PbHg4Se4Te [I-4m2] | evGW0@r2SCAN | theoretical electronic band gap: 0.3 eV
WPtRh [P4/nmm] | DFT (LDA) (remark: doubtful: it includes the strain energy of another functional's geometry) | E_form: -0.1 eV/atom
monoclinic CaGe2O5, ε_biax = +2% in the (001) plane | DFT (PBEsol) | theoretical E_g (direct): 2.496 eV
Pb6S3SeTe2 [C2/m] | hybrid DFT (HSE06) | min. Te–1NN distance: 3.192 angstrom | longest Te bond length in the first coordination shell: 3.227 angstrom
rhombohedral Sc4In3N7 [R-3m] | DFT (r2SCAN) | electron effective mass: 0.44 m0
orthorhombic Rh2CuAl3 [Cmmm] | r2SCAN+rVV10 | atomic volume: 13 Å3/atom
Sn2OFBr [Cmme] | DFT (LDA) | E_form: -1.6 eV/atom
CaLaZn3In [P3m1] | hybrid DFT (HSE06) | atomic volume: 24 Å3/atom